Calculated properties

- Ba2S6VZr [Fm-3m, No. 225]: DFT (r2SCAN) normalized first moment of the occupied S 3p projected density of states about E_F -2.50 eV
- karrooite (MgTi2O5) [Cmcm], Nb on Ti's site: r2SCAN with HSE06 band edges (remark: further charges may be stable) (0/+) defect level below the bottom of the conduction band 0.39 eV